Relaxed structures from a DFT study of interstitial C near the interface of amorphous HfO2 on amorphous InGaZn4O7

They can include metastable forms and reference structures, such as a clean host or a free molecule. Learned potentials proposed many of the starting structures, and made any amorphous part.

A periodic cell (CGa22Hf80In22O314Zn88, charge +4), relaxed in HSE06:
527
Lattice="11 11 0 -11 11 0 0 0 26.5684" pbc="T T T"
O -6.617 8.619 0.033
O 4.369 8.54 0.16
O -0.033 7.058 0.545
O -0.117 18.059 0.55
O 2.96 17.444 0.614
O 2.922 6.422 0.668
In 1.426 2.513 0.832
O -4.232 8.943 0.927
O -1.281 9.447 0.895
In 1.441 13.511 0.859
O -1.299 20.448 0.919
O 6.718 8.888 0.984
Zn -3.608 7.105 1.147
O -9.079 10.044 1.086
Zn 0.139 10.771 1.053
Zn 0.093 21.81 1.078
Zn -3.705 18.05 1.174
O -4.857 16.496 1.307
O -4.837 5.624 1.397
Zn -8.12 8.387 1.357
O 1.85 9.925 1.421
Zn -5.066 12.758 1.427
O 1.284 15.481 1.445
O 1.261 4.452 1.48
Zn 2.836 8.319 1.491
O -5.823 10.949 1.497
O 5.115 10.947 1.534
Zn 5.892 12.73 1.482
In -3 10.459 1.617
In 7.937 10.407 1.677
O -0.181 1.548 2.014
Zn 4.408 5.969 2.008
O -0.149 12.564 2.014
Zn 4.397 17.034 1.982
Zn -7.666 11.09 2.102
Zn -0.798 7.877 2.201
Zn 3.27 11.036 2.168
Zn -0.852 18.846 2.228
O -3.188 12.389 2.313
O 7.78 12.359 2.348
O 5.32 14.264 2.432
Zn -5.479 9.13 2.518
O -8.427 12.841 2.457
O 2.609 12.851 2.464
O -5.651 14.198 2.544
Zn 5.476 9.105 2.579
O -2.136 4.082 2.722
Zn -4.111 4.346 2.7
O -2.135 15.088 2.692
Zn -4.118 15.313 2.713
Ga -1.743 2.325 2.783
O -2.543 7.234 2.807
O -6.852 7.843 2.827
Ga -1.71 13.333 2.779
O -2.595 18.204 2.809
O 4.181 7.75 2.895
Zn 1.459 5.146 3.231
Zn 1.454 16.166 3.202
O 3.441 5.372 3.633
O -3.974 9.919 3.585
O 7.006 9.899 3.622
O 3.438 16.426 3.606
Zn 0.951 1.839 3.725
O 0.112 6.489 3.663
Zn 0.978 12.839 3.727
In -7.287 14.171 3.732
In 3.73 14.217 3.701
O 0.095 17.497 3.656
O -0.737 9.157 3.932
O -0.753 20.158 3.92
O 3.971 10.543 4.008
O -7.062 10.587 3.967
In -1.973 5.676 4.136
In -1.99 16.665 4.141
O 1.711 3.502 4.444
Zn -5.249 11.212 4.384
Zn 5.758 11.218 4.405
O 1.724 14.531 4.414
O -1.047 1.858 4.508
Zn -2.777 8.659 4.451
Zn 8.207 8.666 4.504
O -1.032 12.862 4.506
O -3.943 4.867 4.609
O 2.173 8.331 4.603
O -3.944 15.858 4.617
Ga 3.579 18.053 4.595
O 2.156 19.36 4.57
Ga 3.581 6.995 4.65
Zn -0.848 10.925 4.741
Zn 10.136 10.926 4.745
Ga 0.389 7.928 4.791
Ga 0.381 18.934 4.787
O -5.994 13.063 5.03
O 5.022 13.088 4.991
O -9.748 11.293 5.103
O 1.278 11.294 5.096
Ga -8.279 10.032 5.166
Ga 2.725 10.007 5.182
Zn -4.646 14.349 5.513
Zn 6.372 14.362 5.519
O -5.958 7.405 5.645
O -2.732 7.163 5.68
O 5.037 7.379 5.705
O -2.737 18.156 5.689
Zn 1.047 4.662 5.928
O -0.954 4.944 5.862
Zn 1.046 15.673 5.905
O -0.96 15.943 5.86
Zn -1.433 3.05 6.106
Zn -4.5 6.148 6.056
O -2.109 10.393 6.109
O 8.871 10.383 6.106
Zn -1.431 14.043 6.107
Zn -4.5 17.129 6.088
O 2.39 6.075 6.263
O 2.376 17.092 6.251
O -5.002 10.851 6.372
O 5.994 10.858 6.388
O 0.077 7.906 6.593
O 0.064 18.918 6.584
Ga 1.174 1.334 6.662
Zn -5.636 8.978 6.728
Ga 1.191 12.337 6.651
Zn 4.669 12.333 6.749
O -3.233 13.409 6.734
O 7.768 13.409 6.735
Zn 5.346 8.978 6.755
Zn -6.336 12.313 6.773
O 0.457 2.979 6.946
O -7.709 9.489 6.868
O 3.289 9.489 6.893
Ga -3.32 11.499 6.926
Ga 7.675 11.501 6.943
O 0.473 13.984 6.919
O -5.644 15.505 6.903
O 5.361 15.523 6.891
In -1.539 6.54 7.328
In -1.548 17.542 7.332
Zn -0.817 9.552 7.364
O -8.155 12.11 7.395
O 2.861 12.123 7.395
Zn -0.827 20.559 7.363
Zn 3.704 5.288 7.506
Zn 3.699 16.297 7.477
Zn 1.981 18.652 7.549
Zn 1.986 7.654 7.565
O 0.093 0.289 7.728
O 0.115 11.284 7.71
O -3.35 5.498 7.998
O -3.37 16.512 8.008
O -4.649 8.328 8.331
O 6.33 8.339 8.363
In -4.422 14.657 8.434
In 6.58 14.664 8.429
Ga -8.327 10.444 8.463
Ga 2.666 10.457 8.473
O -5.77 13.026 8.511
O 5.246 13.029 8.492
Zn 0.638 3.868 8.746
O -1.613 8.378 8.748
O -3.305 11.256 8.737
Zn 0.646 14.884 8.715
O -0.318 16.57 8.739
O -1.63 19.383 8.741
O -0.335 5.545 8.751
O 7.708 11.258 8.751
O 3.489 17.889 8.845
O 1.465 20.077 8.843
O 2.608 4.14 8.905
O 3.478 6.885 8.868
O 1.465 9.086 8.852
O 2.613 15.149 8.888
Zn -7.683 13.348 9.226
Zn 3.323 13.355 9.198
Zn -6.353 8.341 9.417
Ga 0.25 11.918 9.442
Ga 0.27 0.901 9.466
Zn 4.62 8.352 9.462
In -4.237 6.451 9.594
O -6.782 10.238 9.571
O 4.198 10.254 9.598
Zn -5.229 11.515 9.57
Zn 5.749 11.535 9.599
In -4.27 17.452 9.616
In -3.289 9.343 9.783
In 7.681 9.337 9.794
O -8.926 11.754 9.827
O 2.052 11.779 9.821
O -0.297 13.591 9.818
O -0.242 2.57 9.895
O -5.658 15.895 10.039
O 5.362 15.906 10.024
In -0.104 19.909 10.244
In -0.081 8.929 10.272
O 10.151 10.85 10.412
O -0.884 10.868 10.374
Zn -2.74 12.362 10.425
Zn 8.264 12.361 10.425
O -3.636 14.125 10.41
O 7.374 14.126 10.409
In 3.316 16.5 10.435
In 3.296 5.488 10.454
Ga -0.725 5.904 10.482
Ga -0.73 16.908 10.468
O -4.911 7.99 10.825
O -2.572 6.11 10.898
O 6.046 7.981 10.859
O -2.578 17.113 10.882
O 4.068 13.109 11.036
O 0.519 7.122 11.061
O -4.086 10.985 11.082
O 6.916 10.987 11.088
O -6.953 13.099 11.071
O 0.497 18.135 11.081
Zn -5.435 14.342 11.359
Zn 5.574 14.356 11.35
O -2.075 8.869 11.483
In -7.604 10.994 11.503
In 3.333 11.007 11.521
O -2.096 19.858 11.481
Zn -2.57 4.261 11.647
Zn -2.583 15.27 11.648
O -0.581 15.568 11.737
O -0.571 4.547 11.752
Zn -0.219 13.645 11.77
Zn -0.196 2.611 11.853
O -9.328 9.83 11.94
O 1.605 9.836 11.934
O 2.3 4.568 12.1
O 3.698 6.898 12.083
Zn 2.054 7.982 12.117
O 2.298 15.639 12.079
O 3.723 17.915 12.054
Zn 2.07 18.961 12.105
Zn -1.59 10.63 12.217
Zn 9.378 10.607 12.227
O -1.907 12.621 12.282
O 9.093 12.608 12.284
Zn 2.761 13.711 12.403
Zn -2.739 7.396 12.53
Ga -5.82 7.966 12.491
Zn -8.238 13.644 12.499
Zn -2.714 18.368 12.533
Ga 5.155 7.957 12.558
O -6.28 9.737 12.574
O 4.709 9.752 12.574
Zn -4.634 10.793 12.928
Zn 6.371 10.783 12.929
O 1.036 12.874 12.994
Zn 0.606 5.466 13.052
Zn 0.563 16.504 13.071
O 1 1.811 13.185
O -5.843 15.013 13.164
O 5.153 15.027 13.151
O 6.522 7.035 13.43
O -4.516 7.06 13.443
O 3.73 11.978 13.45
O -7.241 11.954 13.471
O -2.811 4.118 13.59
Zn 3.534 5.152 13.563
Zn -9.949 10.809 13.567
O -2.813 15.126 13.586
Zn 3.502 16.168 13.597
O 1.364 7.172 13.735
Zn 1.034 10.914 13.672
O -4.439 12.616 13.781
O 6.543 12.618 13.765
Ga -2.721 13.293 13.841
Ga 8.26 13.278 13.831
O 1.396 18.224 13.755
O -1.489 6.708 13.875
O -0.811 10.024 13.871
O -1.467 17.693 13.898
O -0.795 21.015 13.872
Zn -4.527 5.098 14.001
Zn -4.514 16.082 14.026
Zn -0.277 8.167 14.267
O -3.861 9.614 14.3
O 7.175 9.614 14.308
Zn -0.277 19.157 14.323
O 2.983 14.258 14.416
O 2.995 3.206 14.49
Zn 4.083 10.304 14.587
O -0.026 4.34 14.686
O 4.522 8.264 14.725
Zn -6.959 10.322 14.654
Hf -6.148 13.253 14.693
Hf 4.822 13.257 14.659
O -0.04 15.33 14.661
O -6.55 8.337 14.813
O 2.18 9.807 14.883
Hf 1.16 13.745 14.988
Hf 1.156 2.8 15.104
O -8.931 9.987 15.055
O -1.719 12.548 15.183
O 9.265 12.524 15.163
Hf -1.73 5.308 15.314
O 3.14 5.846 15.345
Hf 2.558 7.788 15.346
Hf -2.283 10.376 15.358
Hf 8.754 10.365 15.391
Hf -1.704 16.295 15.366
O 3.118 16.859 15.417
Hf 2.532 18.795 15.428
Hf -4.523 7.891 15.525
Hf 6.515 7.879 15.491
O -3.734 5.932 15.621
O 0.953 11.931 15.642
O -3.717 16.946 15.648
O 4.808 11.698 16.007
O -5.776 14.834 15.989
O 5.165 14.814 15.991
O 0.626 8.01 16.103
O -2.558 8.393 16.109
O -6.235 11.741 16.064
O 0.601 18.888 16.143
O -2.536 19.399 16.159
O 0.757 1.327 16.332
O -2.745 3.812 16.281
O -2.779 14.801 16.259
O -0.776 10.055 16.616
O -3.48 11.488 16.565
O 7.589 11.468 16.65
O -0.706 21.033 16.6
Hf 1.297 10.306 16.844
O 1.873 14.35 16.814
O 1.913 3.55 16.891
Hf 3.512 4.789 17.032
O -5.616 6.549 17.045
O 5.297 6.494 17.014
O 5.865 9.056 17.021
Hf -9.687 10.385 17.017
Hf 3.431 15.672 17.05
O -1.153 6.071 17.114
O -5.134 9.098 17.052
O -8.141 8.77 17.239
O 2.88 8.761 17.156
Hf -2.257 13.081 17.211
Hf 8.826 13.096 17.2
O -1.218 17.055 17.185
Hf -4.38 4.734 17.371
Hf -0.932 8.108 17.39
Hf -4.381 15.705 17.372
Hf -0.912 19.075 17.447
Hf 5.84 11.014 17.646
Hf -5.16 11.063 17.691
O 1.96 11.684 18.092
O -0.738 14.514 18.057
O -0.777 3.522 18.248
Hf -6.543 7.915 18.212
Hf 4.42 7.909 18.163
O -0.852 12.036 18.295
O -3.73 13.874 18.341
O 3 17.189 18.323
O -0.895 1.012 18.404
Hf 0.994 2.28 18.404
O 2.97 6.225 18.351
O -8.915 11.627 18.366
O 7.335 13.818 18.361
Hf 0.912 13.289 18.491
O -6.108 15.223 18.469
O 4.889 15.202 18.453
O 0.345 9.354 18.618
O 0.357 20.381 18.631
O -3.27 5.767 18.753
O -3.335 16.866 18.812
O -2.215 8.652 18.928
O 4.694 9.84 18.966
O -6.31 9.87 18.991
O -3.513 11.253 19.023
O -2.202 19.656 19.032
Hf -1.336 5.272 19.12
O 7.416 11.132 19.104
O 5.093 12.425 19.182
O -5.885 12.476 19.236
O 2.279 14.763 19.233
Hf -1.424 16.072 19.197
O 0.272 6.758 19.349
O 2.288 3.732 19.368
O 0.356 17.849 19.37
Hf -1.635 10.608 19.564
Hf 9.317 10.63 19.647
O 5.588 7.381 19.805
O -5.338 7.43 19.857
Hf 4.114 14.178 20.03
Hf 1.889 5.624 20.103
Hf -6.804 14.197 20.061
Hf 1.881 16.635 20.08
Hf 7.112 12.894 20.194
Hf -3.377 18.528 20.184
Hf -3.324 7.73 20.32
Hf -3.8 12.962 20.312
Hf 1.088 19.677 20.323
Hf 1.065 8.749 20.359
O -2.351 14.633 20.402
O 0.658 1.957 20.492
O 0.612 12.951 20.498
O 2.748 7.574 20.632
O 2.399 10.267 20.597
Hf -6.636 10.939 20.597
Hf 4.343 10.934 20.551
O 2.81 18.525 20.595
O -0.048 15.639 20.724
O -0.118 4.627 20.76
O -2.016 12.112 20.832
O -2.615 3.719 20.911
O -8.571 10.148 20.877
O 8.916 12.236 20.886
O -1.982 17.385 20.922
O -2.036 6.395 20.952
O -0.12 10.304 21.05
O 5.844 14.317 20.994
O -0.096 21.314 21.034
O 3.667 5.077 21.138
O 3.31 12.618 21.142
O -5.095 14.399 21.102
O -7.673 12.617 21.182
O 3.554 15.903 21.196
O -2.638 9.515 21.299
O -4.836 11.5 21.433
Hf -0.869 2.738 21.532
O 8.373 9.682 21.48
O 6.125 11.531 21.479
Hf 4.698 7.365 21.634
Hf -0.983 13.7 21.57
Hf -6.28 7.384 21.698
Hf -9.415 11.706 21.828
Hf 1.562 11.694 21.829
O -6.219 9.422 21.915
O 4.753 9.435 21.939
O -0.014 18.939 22.01
O -0.034 7.93 22.055
O 6.746 7.963 22.098
O -4.252 7.961 22.187
Hf -4 4.26 22.334
O 1.444 5.893 22.292
O 1.404 16.924 22.305
Hf -0.718 5.875 22.438
Hf -0.758 16.828 22.432
O -5.211 5.85 22.639
O 5.712 5.87 22.649
Hf -4.348 10.033 22.722
Hf 6.557 10.05 22.742
O -3.123 13.485 22.666
Hf -1.035 20.638 22.746
O -0.104 1.318 22.946
Hf -1.071 9.845 22.881
O 1.638 14.155 22.917
Hf -4.35 15.056 22.929
O 1.999 3.331 22.98
O 1.591 9.684 23.023
O -0.172 12.097 22.951
Hf 3.217 4.821 23.126
Hf 2.921 15.539 23.122
O -0.745 14.926 23.196
O -0.63 3.869 23.259
O 3.568 7.165 23.345
O -7.407 7.436 23.404
Hf 1.548 7.67 23.443
O 7.473 13.705 23.359
O -2.738 16.514 23.375
O 1.103 20.687 23.421
O -2.606 5.497 23.455
Hf 1.545 18.641 23.527
O -2.662 10.876 23.574
O 4.455 14.375 23.594
O -6.251 14.499 23.635
O -2.126 8.254 23.809
O 8.437 11.008 23.825
O -8.606 11.906 23.793
O 2.36 11.935 23.784
O -2.12 19.244 23.807
Hf -3.928 18.048 24.045
Hf -3.864 7.068 24.118
O -5.191 11.557 24.21
O 5.721 11.523 24.275
Hf 0.848 2.554 24.372
O -0.009 6.66 24.48
O -4.848 8.873 24.508
O 6.104 8.875 24.492
Hf 0.534 13.395 24.507
O -0.08 17.764 24.484
Hf -3.221 12.481 24.675
O -0.199 9.642 24.786
C 9.301 11.191 24.774
Hf -6.833 12.888 24.804
Hf 3.998 12.852 24.774
O 2.43 16.709 24.773
O 2.492 5.596 24.882
O -3.728 14.6 24.943
Zn -1.811 15.106 24.926
Zn -1.742 4.301 24.959
O 10.123 10.207 24.959
Hf 1.845 10.379 25.033
Hf 7.211 12.849 25.136
O -1.427 13.071 25.13
O 5.604 6.105 25.228
O -5.366 6.1 25.271
O 2.181 8.355 25.25
Hf -9.021 10.442 25.275
O 9.348 12.279 25.374
O 2.017 19.359 25.382
Hf -7.064 7.107 25.455
Hf 3.885 7.098 25.511
O 2.547 2.849 25.633
O 2.446 13.877 25.629
O 0.075 3.923 25.749
Hf -1.13 8.069 25.665
O -7.208 11.049 25.738
O 0.046 15.094 25.699
Hf -1.255 19.041 25.725
O 3.653 10.975 25.768
O -2.788 6.965 25.923
O -2.829 17.968 25.931
O 0.848 0.928 26.032
O -3.171 3.598 25.96
Hf -5.348 10.149 26.063
Hf 5.509 10.103 26.117
O 0.832 11.864 26.051
O 5.471 13.502 26.13
Zn -5.029 15.379 26.24
O -3.637 11.332 26.32
O -5.724 13.533 26.3
Zn 6.171 15.519 26.337
Hf 1.113 5.594 26.413
O 7.212 11.235 26.417
Hf 1.109 16.652 26.389
